Q: What does r²SCAN+rVV10 give for a surface Ru atom (bonded to H, 6 Al and 4 Ru, and to 2 C of the adsorbate; 0.2 Å above the adsorbate-free surface's top heavy atom) beside reacted ZnEt2 (split into C2H5Zn (on Ru) and C2H5 (on Ru)) on bare RuAl(110) (coverage 1.00 per nm²) (remark: other products may be lower)?
A: The length of the longest ruthenium–carbon bond to the adsorbed species is 2.36 Å.